gas-phase ion-pair formation e⁻ + TiF2(NMe2) → TiF2⁻ + NMe2⁺ (rearranged) + e⁻ by r²SCAN-D4//ωB97X-D3(BJ) (remark: not checked against measurements) → thermochemical threshold at 0 K 8.82 eV
the gas-phase dissociative ionization e⁻ + PtCpMe3 → PtCpMe2 + CH3⁺ + 2 e⁻ by B2GP-PLYP-D3(BJ)//ωB97X-D3(BJ) (remark: not checked against measurements) → thermochemical threshold at 0 K 12.08 eV